First-principles data

Sc2C in P-3m1 was studied in r2SCAN (remark: doubtful: two programs disagree under PBEsol), where its imaginary part of the refractive index at 589 nm equals 1.433.